{"formula": "Rb2MgV3F12", "sg": "C2/m, #12", "xc": "r²SCAN", "T_MF [K]": 161, "Weiss constant θ [K]": 142, "total magnon bandwidth W_mag [meV]": 70, "spin-wave exchange stiffness D [meV Å²]": 26, "exchange constant A [pJ/m]": 0.26}